Sc₂VPO₈ (Amm2, no. 38) / r²SCAN (remark: doubtful) / E_f -3.14 eV atom⁻¹
W₂Fe₃Sb (P6₃/mmc, no. 194) / GAM (remark: doubtful: it includes the strain energy of another functional's geometry) / E_f 0.17 eV atom⁻¹
PrVOSe₂ (C2/m, no. 12) / GGA-PBEsol / net magnetic moment μ 0.80 μ_B/atom
Mg₄BiSe₂Cl (I4/mmm, no. 139) / MACE-MPA-0 (machine-learned potential) / lowest ω_opt(Γ) (< 0 if imaginary) 42.47 cm⁻¹
molybdenum triboride (R-3m, no. 166), on the lattice of CrB3 / r²SCAN / mean nearest-neighbor separation 1.755 angstrom / average Mo-site bond length (10 nearest neighbors) 2.203 angstrom
In3GaP4 (Amm2), +0.75% biaxial strain in the (001) plane / GGA-PBEsol / CBM effective mass 0.06 m_e
ZnAuAg3 (Cm) / HSE / D(E) averaged from about 0.4 eV below to about 0.4 eV above E_F 0.230 states/eV per atom
Ag₃InGa₂Se₆ (I-4, no. 82) / GGA-PBEsol / E_f -0.40 eV atom⁻¹
ordered Hf₀.₅Ti₀.₅N (Pmmn, no. 59), on the lattice of HfZrN2 / r²SCAN / mean nearest-neighbor separation 2.227 angstrom / average Ti-site bond length (6 nearest neighbors) 2.285 angstrom
Hf₃Sc₃CoSb₂ (P-62m, no. 189) / GGA-PBEsol / B_0 101 GPa
ordered Cd₀.₅Hg₀.₅Se (R-3m, no. 166) / HSE / D(E) averaged from about 0.4 eV below to about 0.4 eV above E_F 0.313 states/eV per atom
Pb₂HgZnSe₄ (Pm, no. 6) / SCAN+rVV10 / theoretical band-gap energy 0.97 eV
La₂ZnPtO₆ (C2/m, no. 12) / r²SCAN / E_f -2.49 eV atom⁻¹
CoNi₂Al (P4/mmm, no. 123), on the lattice of CoNi2Ga / LDA / orbital moment m_orb of the most strongly magnetic element 0.061 μ_B
AlGaPbBr6 (R3), -0.5% uniaxial strain along [11-20] / r2SCAN+D3(BJ) (remark: doubtful) / CBM effective mass 2.04 m_e
molybdenum disulfide (P-6m2, no. 187) / HLE16 / median of the energy distribution of optical transitions 3.662 eV